Computed values

- Rh6Sn5B2 (P-62m): DFT (r2SCAN) unscreened plasma energy of the conduction electrons 3.50 eV, lowest principal unscreened plasma frequency 3.34 eV, solar absorptivity of the opaque material 47 %, luminous transmittance T_lum for a 10 nm thin film 28 %, average interband ε₂ between 800 and 2500 nm 33
- orthorhombic Ta2Rh3Pd3 (Pmmm, orthorhombic): DFT (r2SCAN) real part of the dielectric function at 633 nm 19, ε″(633 nm) 44
- Sc2HfIr3 (Cmmm): DFT (r2SCAN) width of the hyperbolic frequency range 0.00 eV, average interband ε₂ between 800 and 2500 nm 29
- tetragonal Rb2KZnF6 (I4/m, tetragonal): DFT (r2SCAN) principal component of the electric field gradient at the rubidium site -0.91 ×10²¹ V/m², asymmetry parameter of the electric field gradient at Rb 0.00, unsigned quadrupole coupling constant (QCC) of Rb 2.95 MHz, highest-frequency Rb NQR line 1.47 MHz, principal component of the electric field gradient at the potassium site -0.34 ×10²¹ V/m², asymmetry parameter of the electric field gradient at K 0.00
- monoclinic AgCdAlTe3 (Cm, monoclinic): r2SCAN+rVV10 K0 47 GPa
- monoclinic GaGeS3 (C2/m, monoclinic): r2SCAN+rVV10 valence-band separation Ev1 − Ev2 0.66 eV
- C12H18Cd3N12O2S4 (P-1): r2SCAN+rVV10 shifted to the HSE06 gap index of refraction at 589 nm along a principal axis tilted 29° from b 1.76, refractive index n for 589 nm light polarised at 26° to the c axis 1.80, refractive index at 589 nm in a direction 31° from the a axis 1.98
- tetragonal Hf4AlAs (I422, tetragonal): DFT (r2SCAN) K0 135 GPa